First-principles data

## (101) face of alpha-cristobalite SiO2 carrying 4.9 hydroxyls per square nanometre as single silanols, C atom (in a molecule with no bond to the surface; bonded to 3 H and C; one of 2 alike) of intact adsorbed HNEt2, adsorbed at a surface density of 0.61 × 10¹⁴ per cm²
PBEsol ΔSCF on r²SCAN+rVV10 geometries results
remark: not checked against measurements; at best metastable, as a reacted form is lower
core-level C 1s binding-energy shift (relative to C bonded to 3 H and C in gaseous HNEt2): -0.09 eV

## amorphous SiOCN with 11 at.% H (Si40O40N18C10H14 model), reaction Si-O + HBr → Si-Br + H-O of one molecule with one Si-O bond, one representative site, d(Si–O) = 1.62 Å, ∠Si–O–Si = 120°, attacked Si bound to 3 O + 1 N, leaving O to 2 Si
rev-vdW-DF2 on r²SCAN+rVV10 geometries results
remark: not checked against measurements; the glass is a bond-switching model
energy of the molecule beside the bond before it reacts (relative to the free gas and the empty glass): -0.44 eV

## reactant complex of the gas-phase oxidative addition WCp2 + Cl2 → WCp2Cl2, triplet state
ωB97M-V//ωB97X-D3(BJ) results
remark: not checked against measurements; strong spin-orbit coupling is left out
enthalpy at 298 K relative to the separated reactants: -9.0 kJ/mol

## hydroxylated hexagonal La2O3(0001) surface with 10.0 OH/nm², band of the O-H stretch of OH bonded to three La (the higher in wavenumber of 2 such; 3 modes per cell) at the reacting site before the step O-H* + MoO2Cl2 → O-MoO2Cl* + HCl, A_cell = 1.2 nm²
rev-vdW-DF2 results
remark: one of several forms of this termination
mean length of the stretching bonds: 0.971 Å

## bare Re(0001), ordered monolayer of the thiol C6H6S (R-SH → RS* + ½ H2, R = phenyl), 4.36 molecules per nm², 2 per cell
rev-vdW-DF2 results
mean number of bonds to the surface: 3 per molecule
mean bond length from the molecule's S to the surface's Re: 2.48 Å

## amorphous In-Ga-Zn oxide (In:Ga:Zn = 1:2:1), O atom (bonded to 1 In and 2 Ga at 1.83 to 2.28 Å), defect-free, quenched sample 8
HSE06 on r²SCAN geometries results
remark: such values missed their lab check; a learned potential made the glass
quadrupole coupling C_Q of ¹⁷O: 4.70 MHz

## amorphous InGaZnO4 (cooled at 3 K/ps), In atom (with a share of the trapped electrons; neighbours O at 2.09, 2.17 and 2.18 Å; nearest metal In at 2.84 Å; 2.15 Å from the defect) at an O vacancy holding one H (charge -1; as H on metal; the missing O was bonded to 2 In and 2 Zn; nearest metals In at 1.7 Å, Zn at 1.9 Å, In at 2.1 Å, Zn at 2.4 Å and Ga at 3.4 Å)
LAK ΔSCF on r²SCAN geometries results
remark: not checked against measurements; a learned potential made the glass; it may ionize in a larger cell; metals trap two of the electrons, and in HSE06 such forms are almost never as stable as charge +1; without the cell's charged background, about 0.2 eV higher per unit of positive charge
core-level In 3d binding-energy shift (relative to its element's mean in the defect-free film): -0.47 eV

## nitrided SiO2 on the (11-20) face of 4H-SiC, Si atom (bonded to 1 H at 1.74 Å and 4 C at 1.89 to 1.97 Å; bonded to the added H; 3.7 Å into the 4H-SiC from the interface) at interstitial H (charge -1; 3.7 Å into the 4H-SiC from the interface) in a stack
HSE06 ΔSCF results
remark: atoms' shifts narrowly missed their lab check; one small model of the interface; the frozen core made Si's shifts 12% too large in test molecules
core-level Si 2p binding-energy shift (relative to the mean line inside the 4H-SiC without the defect): -0.50 eV

## amorphous multicomponent oxide with In, Ga and Zn cations in a mole ratio of 10:1:1, O atom (bonded to 2 In and 1 Zn; 3.95 Å from the defect) at an O vacancy (charge 0; the missing O was bonded to 4 In; nearest metals In at 1.8 Å, In at 2.0 Å, In at 2.4 Å, In at 2.7 Å and In at 3.9 Å)
r2SCAN meta-GGA results
remark: such values missed their lab check; a learned potential made the glass
quadrupole coupling C_Q of ¹⁷O: 2.90 MHz
field-gradient asymmetry η: 0.33

## the aqueous cleavage of the Si-N bond of Si(NH2)(OH)2-N(SiH3)2 (a cluster model of silicon nitride) by H3PO4 with H3O⁺, 3 further explicit waters, etchant at 1 mol/L, its parts already together, associative path
PBE0-D3(BJ)/SMD//B3LYP-D4 results
remark: this method missed its lab check
Gibbs energy of the product complex relative to the separated reactants (25 °C): -34.6 kJ/mol

## monoclinic zirconia, (C_O–Ga_Zr) defect complex, q = +1, 3-fold coordinated O site, host O–Zr bond lengths 2.05–2.16 Å
r2SCAN meta-GGA results
remark: such values missed their lab check, which had only other elements
initial-state Zr 3d binding-energy shift from the perfect crystal (one atom 2.7 Å from the defect's centre): -0.08 eV
initial-state Zr 3d binding-energy shift from the perfect crystal (one atom 2.9 Å from the defect's centre): 0.54 eV
initial-state Zr 3d binding-energy shift from the perfect crystal (one atom 3.8 Å from the defect's centre): 0.37 eV
initial-state Zr 3d binding-energy shift from the perfect crystal (one atom 4.0 Å from the defect's centre): 0.39 eV

## Ru2Al3 (space group I4/mmm), Sn on Ru's site
optB86b-vdW on r²SCAN geometries results
remark: not checked against measurements
solution energy (against bulk Sn and bulk Ru): 2.71 eV

## amorphous Ta2O5, reaction Ta-O + HCl → Ta-Cl + H-O of one molecule with one Ta-O bond, at one 1.92 Å bond picked for a low product, with the attacked Ta bonded to 5 O, and the leaving O to 2 Ta at an angle of 132° to the bond
r²SCAN on r²SCAN+rVV10 geometries results
remark: the same calculation in r2SCAN+rVV10 missed its lab check on reaction energies; a learned potential made the glass; other bonds change too; the search is unsure in glasses with a metal; the molecule splits at another bond first; the attacked bond doesn't fully break
reaction energy (from the free gas and the empty glass, negative if favourable): -0.72 eV

## amorphous multicomponent oxide with In, Ga and Zn cations in a mole ratio of 2:1:3, Zn atom (bonded to 4 O; 3.10 Å from the defect) at interstitial H (charge +1; as a hydroxyl; nearest metals Ga at 2.5 Å, In at 2.5 Å, Ga at 2.8 Å, Zn at 2.9 Å and In at 2.9 Å)
HSE06 on r²SCAN geometries results
remark: such values missed their lab check; a learned potential made the glass
quadrupole coupling C_Q of ⁶⁷Zn: 12.5 MHz

## TiSi2 (space group P6222), C40 structure, in tension along [2-1-10], other stresses relaxed
DFT (PBEsol) results
remark: the same calculation in r2SCAN missed its lab check
ideal tensile strength (first peak of the true stress): 26.7 GPa

## gas-phase abstraction Rh(C2H4)2(acac) + Br → Rh(CH3C(O)CHC(CH2)O)(C2H4)2 + HBr, acac: acetylacetonate
r²SCAN-D4//ωB97X-D3(BJ) results
remark: the same calculation in ωB97M-V missed its lab check on transition metals' reaction enthalpies
reaction enthalpy at 298 K: 6.4 kJ/mol